{"compound": "Cs3ClBr2", "space_group": "P-3m1", "method": "WC", "remark": "doubtful", "hole conductivity effective mass (directional harmonic mean) [mₑ]": 2.204}